Calculated properties

Formula & System & Functional & Remark & Result \\
\hline
polar orthorhombic (Pca21) Hf₀.₅Zr₀.₅O₂ with In on 12.5% of the cation sites and Ta on 12.5% of the cation sites & stress-free, one quasi-random Hf12Zr12In4Ta4O64 cell, single domain, axis 1 the long one and 3 along the polarization as counted from fluorite & GGA-PBEsol & not checked against measurements & elastic constant C11 323 GPa; elastic constant C22 368 GPa; elastic constant C33 356 GPa; elastic constant C23 125 GPa; elastic constant C13 95 GPa; elastic constant C12 131 GPa \\
HfO₂:Si in the polar orthorhombic phase at 6.25% cation substitution, the dopants filling adjacent (010) cation planes in turn & stress-free, Hf30Si2O64 cell, single domain, axis 1 the long one and 3 along the polarization as counted from fluorite & DFT-LDA & not checked against measurements; linear only in small strains & elastic constant C11 358 GPa; elastic constant C22 410 GPa; elastic constant C33 405 GPa; elastic constant C23 147 GPa; elastic constant C13 120 GPa; elastic constant C12 158 GPa \\
wurtzite GaN with Sr on 4.17% of the cation sites and Zr on 4.17% of the cation sites & stress-free, one quasi-random Ga44Sr2Zr2N48 cell, single domain & r²SCAN+rVV10 & not checked against measurements & elastic constant C11 320 GPa; elastic constant C12 135 GPa; elastic constant C13 105 GPa; elastic constant C33 337 GPa; elastic constant C44 84 GPa \\
wurtzite AlN with Mg on 8.33% of the cation sites and Ta on 4.17% of the cation sites & stress-free, one quasi-random Al42Mg4Ta2N48 cell, single domain & DFT-LDA & not checked against measurements & elastic constant C11 361 GPa; elastic constant C12 141 GPa; elastic constant C13 118 GPa; elastic constant C33 312 GPa; elastic constant C44 107 GPa \\
polar orthorhombic (Pca21) Hf0.5Zr0.5O2 with N on 1.56% of the anion sites and F on 1.56% of the anion sites & stress-free, one quasi-random Hf16Zr16O62NF cell, single domain, axis 1 the long one and 3 along the polarization as counted from fluorite & HSE06 hybrid DFT & not checked against measurements & elastic constant C11 370 GPa; elastic constant C22 412 GPa; elastic constant C33 409 GPa; elastic constant C23 133 GPa; elastic constant C13 105 GPa; elastic constant C12 141 GPa \\
Y,Ge-codoped polar orthorhombic (Pca2_1) Hf₀.₅Zr₀.₅O₂ with Y on 12.5% and Ge on 6.25% of the cation sites and compensating vacancies on 3.12% of the O sites & stress-free, one quasi-random Hf13Zr13Y4Ge2O62 cell, single domain, axis 1 the long one and 3 along the polarization as counted from fluorite & GGA-PBEsol & not checked against measurements & elastic constant C11 312 GPa; elastic constant C22 353 GPa; elastic constant C33 339 GPa; elastic constant C23 115 GPa; elastic constant C13 96 GPa; elastic constant C12 122 GPa \\
ZrO₂ in the polar orthorhombic Pca2_1 phase & (011) film at 0% biaxial strain, single domain, axis 1 the long one and 3 along the polarization as counted from fluorite & DFT-LDA & not checked against measurements & elastic constant C11 405 GPa; elastic constant C22 394 GPa; elastic constant C33 373 GPa; elastic constant C23 133 GPa; elastic constant C13 129 GPa; elastic constant C12 167 GPa \\
wurtzite Al0.67Sc0.33N with B on 8.33% of the cation sites & (0001) film at +1% biaxial strain, one quasi-random Al28Sc16B4N48 cell, single domain & GGA-PBEsol & not checked against measurements & elastic constant C11 280 GPa; elastic constant C12 143 GPa; elastic constant C13 122 GPa; elastic constant C33 155 GPa; elastic constant C44 101 GPa \\
polar orthorhombic (Pca21) Hf0.5Zr0.5O2 with Sr on 3.12% of the cation sites and compensating vacancies on 1.56% of the O sites & (111) film at +3% biaxial strain, one quasi-random Zr16Hf15SrO63 cell, single domain, axis 1 the long one and 3 along the polarization as counted from fluorite & r²SCAN+rVV10 & not checked against measurements & elastic constant C11 229 GPa; elastic constant C22 350 GPa; elastic constant C33 357 GPa; elastic constant C23 103 GPa; elastic constant C13 59 GPa; elastic constant C12 84 GPa \\
wurtzite AlN co-doped with Mg (8.33% of cation sites) and Si (8.33% of cation sites) & (0001) film at +3% biaxial strain, one quasi-random Al40Mg4Si4N48 cell, single domain & r²SCAN+rVV10 & not checked against measurements & elastic constant C11 335 GPa; elastic constant C12 95 GPa; elastic constant C13 105 GPa; elastic constant C33 274 GPa; elastic constant C44 127 GPa \\
wurtzite Al0.75Sc0.25N with B on 8.33% of the cation sites & (0001) film at +1% biaxial strain, one quasi-random Al32Sc12B4N48 cell, single domain & DFT-LDA & not checked against measurements & elastic constant C11 289 GPa; elastic constant C12 137 GPa; elastic constant C13 124 GPa; elastic constant C33 198 GPa; elastic constant C44 104 GPa \\
wurtzite Al₀.₆₇Sc₀.₃₃N doped with 16.7% La on the cation sites & (0001) film at -3% biaxial strain, one quasi-random Al24Sc16La8N48 cell, single domain & GGA-PBEsol & not checked against measurements & elastic constant C11 188 GPa; elastic constant C12 122 GPa; elastic constant C13 113 GPa; elastic constant C33 215 GPa; elastic constant C44 43 GPa \\
wurtzite Al₀.₆₇Sc₀.₃₃N doped with 8.33% La on the cation sites & (0001) film at +3% biaxial strain, one quasi-random Al28Sc16La4N48 cell, single domain & GGA-PBEsol & not checked against measurements & elastic constant C11 224 GPa; elastic constant C12 123 GPa; elastic constant C13 123 GPa; elastic constant C33 147 GPa; elastic constant C44 94 GPa \\
wurtzite AlN with Gd on 8.33% of the cation sites & (0001) film at -1% biaxial strain, one quasi-random Al44Gd4N48 cell, single domain & DFT-LDA & not checked against measurements & elastic constant C11 359 GPa; elastic constant C12 155 GPa; elastic constant C13 123 GPa; elastic constant C33 345 GPa; elastic constant C44 96 GPa \\
wurtzite ZnO doped with 16.7% Mg on the cation sites & (0001) film at +2% biaxial strain, one quasi-random Zn40Mg8O48 cell, single domain & GGA-PBEsol & not checked against measurements & elastic constant C11 193 GPa; elastic constant C12 109 GPa; elastic constant C13 100 GPa; elastic constant C33 162 GPa; elastic constant C44 42 GPa \\
polar orthorhombic (Pca21) ZrO2 with N on 3.12% of the anion sites and compensating vacancies on 1.56% of the O sites & (001) film at -2% biaxial strain, Zr32O61N2 cell, single domain, axis 1 the long one and 3 along the polarization as counted from fluorite & r2SCAN meta-GGA & not checked against measurements & elastic constant C11 428 GPa; elastic constant C22 395 GPa; elastic constant C33 419 GPa; elastic constant C23 152 GPa; elastic constant C13 133 GPa; elastic constant C12 192 GPa \\
Y-substituted polar orthorhombic Hf₀.₅Zr₀.₅O₂ with Y on 6.25% of cation sites and 1.56% of the O sites vacant to compensate it & (001) film at -3% biaxial strain, one quasi-random Hf15Zr15Y2O63 cell, single domain, axis 1 the long one and 3 along the polarization as counted from fluorite & DFT-LDA & not checked against measurements & elastic constant C11 464 GPa; elastic constant C22 391 GPa; elastic constant C33 434 GPa; elastic constant C23 163 GPa; elastic constant C13 166 GPa; elastic constant C12 232 GPa \\
wurtzite GaN doped with 8.33% Gd on the cation sites & (0001) film at -2% biaxial strain, one quasi-random Ga44Gd4N48 cell, single domain & r2SCAN meta-GGA & not checked against measurements & elastic constant C11 342 GPa; elastic constant C12 155 GPa; elastic constant C13 115 GPa; elastic constant C33 367 GPa; elastic constant C44 79 GPa \\
wurtzite ZnO co-doped with Li (8.33% of cation sites) and Ga (8.33% of cation sites) & stress-free, one quasi-random Zn40Li4Ga4O48 cell, single domain & HSE06 hybrid DFT & not checked against measurements & elastic constant C11 199 GPa; elastic constant C12 108 GPa; elastic constant C13 90 GPa; elastic constant C33 189 GPa; elastic constant C44 42 GPa \\
wurtzite GaN doped with 16.7% Sc on the cation sites & (0001) film at +2% biaxial strain, one quasi-random Ga40Sc8N48 cell, single domain & GGA-PBEsol & not checked against measurements & elastic constant C11 277 GPa; elastic constant C12 111 GPa; elastic constant C13 102 GPa; elastic constant C33 253 GPa; elastic constant C44 85 GPa \\
wurtzite Al0.67Sc0.33N with Hf on 6.25% of the cation sites and compensating vacancies on 2.08% of the cation sites & stress-free, one quasi-random Al28Sc16Hf3N48 cell, single domain & GGA-PBEsol & not checked against measurements & elastic constant C11 274 GPa; elastic constant C12 149 GPa; elastic constant C13 130 GPa; elastic constant C33 163 GPa; elastic constant C44 99 GPa \\
wurtzite Al₀.₆₇Sc₀.₃₃N doped with 2.08% Gd on the cation sites & stress-free, one quasi-random Al31Sc16GdN48 cell, single domain & r2SCAN meta-GGA & not checked against measurements & elastic constant C11 303 GPa; elastic constant C12 145 GPa; elastic constant C13 131 GPa; elastic constant C33 209 GPa; elastic constant C44 100 GPa \\
Sn-doped polar orthorhombic HfO₂ (Pca2₁) with Sn on 6.25% of cation sites & (111) film at -2% biaxial strain, one quasi-random Hf30Sn2O64 cell, single domain, axis 1 the long one and 3 along the polarization as counted from fluorite & r²SCAN+rVV10 & not checked against measurements & elastic constant C11 452 GPa; elastic constant C22 431 GPa; elastic constant C33 408 GPa; elastic constant C23 144 GPa; elastic constant C13 138 GPa; elastic constant C12 186 GPa \\
polar orthorhombic (Pca21) Hf₀.₅Zr₀.₅O₂ with Sc on 3.12% of the cation sites and Ta on 3.12% of the cation sites & stress-free, one quasi-random Hf15Zr15ScTaO64 cell, single domain, axis 1 the long one and 3 along the polarization as counted from fluorite & r2SCAN meta-GGA & not checked against measurements & elastic constant C11 363 GPa; elastic constant C22 400 GPa; elastic constant C33 392 GPa; elastic constant C23 129 GPa; elastic constant C13 104 GPa; elastic constant C12 138 GPa \\